Simulation summary

Calculations on interstitial H near the interface of nitrided SiO2 on 4H-SiC(11-20) (host a-SiO₂, depth from interface 2: 3.8 Å, bonded neighbors: 1 N at q = +1, 1 Si at q = -1) with HISS (remark: one site in one model; one charge is only metastable; its depth differs with its charge; the same calculation in HSE06 missed its lab check) yield an E(+1/0) − EV in terms of the 4H-SiC valence band edge of 4.31 eV.